Calculated properties

Formula	Space group	System	Theory	Result
ordered W0.75Mo0.25SeS	P-6m2, #187	absolute temperature 300 K	r2SCAN+rVV10	frequency below which heat is carried (50%) 89 cm-1; frequency below which heat is carried (90%) 132 cm-1
Ba3Lu4O9	R32, #155	-	r²SCAN	mean on site force constant (Ba) 92 N/m; mean on site force constant (Lu) 276 N/m; mean on site force constant (O) 144 N/m
Al2Te5	C2/m, #12	absolute temperature 300 K	r2SCAN+rVV10	median speed (heat carriers along the best direction) 1.4 km/s; median lifetime (heat carriers along the best direction) 14 ps
Ba2ZnBiAs	P21/m, #11	-	r2SCAN+rVV10	rms displacement at 298 K (Ba, a) 0.142 Å; rms displacement at 298 K (Ba, b) 0.110 Å; rms displacement at 298 K (Ba, c) 0.117 Å; rms displacement at 298 K (Zn, a) 0.121 Å; rms displacement at 298 K (Zn, b) 0.128 Å; rms displacement at 298 K (Zn, c) 0.134 Å